{"formula": "Ge₅N₈Si", "sg": "I4̄", "case": "+6.75% [100]/[001] shear strain", "xc": "vdW-DF-cx", "theoretical minimum vertical band gap [eV]": 1.760}